DFT results

1. V$_2$WCr$_3$ in Cmmm, (100) face, thickness t = 4.1 Å: HSE06 work function φ 4.73 eV
2. Al3PAs2 in Cmc21, (100) surface, 11.9 Å film: GGA-PBEsol IP 5.54 eV
3. CaZn3Ga in I4mm, (100) surface, 4.2 Å film: r2SCAN+rVV10 work function φ 3.61 eV
4. Li$_4$CuNCl$_2$ in Immm, (100) face, thickness t = 9.0 Å: HSE06 theoretical band-gap energy 0.61 eV
5. NaO$_2$Cl in C2/c, (110) face, thickness t = 12.9 Å: LDA theoretical band-gap energy 2.38 eV
6. Cu4In3Sn3BiSb in Pm: MACE-MPA-0 (machine-learned potential) formation energy referenced to the R3m phases of Cu$_4$In$_3$Sn$_3$Sb$_2$ and Cu$_4$In$_3$Sn$_3$Bi$_2$ -0.156 meV atom⁻¹
7. RbScTe2 in P63/mmc, (11-20) surface, 4.3 Å film: r²SCAN E$_{vac}$ − E$_{CBM}$ 2.91 eV
8. ordered ZrBr$_{2.5}$Cl$_{0.5}$ in Amm2, point defect Ti$_\text{Zr}$, 1 of 8 replaced: SevenNet-l3i5+D3(BJ) (machine-learned potential) substitution energy E$_{sub}$ 0.43 eV
9. cation-ordered rock-salt Li$_3$NbO$_4$, point defect Y$_\text{Nb}$, 1 of 4 replaced: optPBE-vdW total spin moment per cell 1.999 μB, highest spin magnetic moment among all atomic sites 0.329 μB
10. PtB in P$\bar{3}$m1, (10$\bar{1}$0) face, thickness t = 15.9 Å: LDA work function φ 5.74 eV
11. Sc$_4$Sb$_3$Se in Pmm2, neutral point defect Sc$_\text{Sb}$ (site 1 of 3), supercell of 32 atoms: LDA near-Fermi-level density of states (DOS, window half-width ≈ 0.4 eV) 0.666 states/eV per atom
12. elpasolite Cs₂NaBiF₆, point defect V_F (q = 0), 30-site supercell: HSE06 theoretical largest E$_g$ near the Fermi energy 2.914 eV, theoretical HOMO-LUMO gap 1.271 eV, total spin moment per cell 1 μB, highest spin magnetic moment among all atomic sites 0.369 μB
13. TaRhNi4 in F-43m, neutral Ta vacancy, 24-atom cell, from the pure elements: HSE06 (remark: doubtful: it includes the strain energy of another functional's geometry) formation enthalpy 3.25 eV
14. Au$_3$Zn in P$\bar{6}$m2, (11$\bar{2}$0) face, thickness t = 4.4 Å: r²SCAN (remark: doubtful) work function φ 4.80 eV
15. CsCl-type ScAg, (110) face, thickness t = 12.0 Å: r²SCAN work function φ 3.66 eV
16. Ti$_3$In$_2$Se$_6$ in C2/m: r²SCAN atomic volume 24.0 A^3/atom
17. Pt$_2$PdNi$_6$ in P4$_2$/mnm, point defect Zn$_\text{Pd}$, 1 of 4 replaced: GGA-PBEsol (remark: doubtful) total spin moment per cell 19.55 μB
18. ZrPbO4 in I41/a: MACE-MPA-0 (machine-learned potential) elastic modulus C$_{44}$ 33.28 GPa, Poisson's ratio from the Hill-averaged bulk and shear moduli 0.368, longitudinal wave velocity of the polycrystalline aggregate 5.028 km/s, S-wave velocity of the polycrystalline material 2.298 km/s, θ$_D$ from the mean sound velocity 330.6 K
19. Ti$_3$TaSn$_2$ in P$\bar{3}$m1: SevenNet-l3i5 (machine-learned potential) atomic volume 18.5 A^3/atom
20. PdCuF$_6$ in R$\bar{3}$, point defect Ni$_\text{Cu}$, 1 of 4 replaced: GGA-PBEsol substitution energy E$_{sub}$ -0.72 eV
21. VNiGe in P2$_1$/m, (010) face, thickness t = 6.1 Å: r2SCAN+rVV10 γ$_{surf}$ 2.40 J m⁻²
22. chalcopyrite AgAlTe$_2$, point defect Ru$_\text{Ag}$, 1 of 8 replaced: HSE06 substitution energy E$_{sub}$ 1.76 eV
23. TaMo$_2$Se$_6$ in Cm: r2SCAN+D3(BJ) enthalpy of formation -0.81 eV per atom
24. V$_2$Mo$_3$ in R$\bar{3}$m: PET-OMAD-S (machine-learned potential) lowest zone-center optical phonon frequency (negative if imaginary) 203.5 cm-1
25. Ag$_2$RuBr$_6$ in R$\bar{3}$: rVV10 elastic modulus C$_{44}$ 9.28 GPa, highest spin magnetic moment among all atomic sites 1.091 μB, Poisson's ratio from the Hill-averaged bulk and shear moduli 0.329
26. Ag$_4$Zn$_3$ in P6/mmm, point defect Au$_\text{Ag}$ (14-fold site), 25% Au-doped: TM (remark: doubtful: the cells may differ in a second way, such as a distortion that only some of them made, so their differences needn't come from the stated change) near-Fermi-level density of states (DOS, window half-width ≈ 0.4 eV) 0.313 states/eV per atom
27. WRhPt in Imm2, (100) face, thickness t = 6.8 Å: r²SCAN mean nearest-neighbour (NN) spacing 2.593 Å, slab thickness d between the centres of the outermost atoms 5.392 Å, separation of the closest pair of atoms 2.533 Å
28. BiAsS3 in Pnma: LDA atomic volume 21.9 A^3/atom
29. SrAuAg2 in R3m, (11-20) surface, 9.3 Å film: HSE06 near-Fermi-level density of states (DOS, window half-width ≈ 0.2 eV) 0.300 states/eV per atom
30. Sr$_3$NbAl$_2$O$_9$ in P$\bar{3}$m1, neutral point defect Nb$_\text{Al}$, supercell of 45 atoms: r2SCAN-L near-Fermi-level density of states (DOS, window half-width ≈ 0.4 eV) 0.249 states/eV per atom
31. Sc$_2$Pd$_2$Ga in Immm: BEEF-vdW (remark: doubtful: it includes the strain energy of another functional's geometry) enthalpy of formation -0.75 eV per atom
32. BaMg$_6$Au$_4$ in P$\bar{6}$m2: PET-OMAD-S (machine-learned potential) atomic volume 21.3 A^3/atom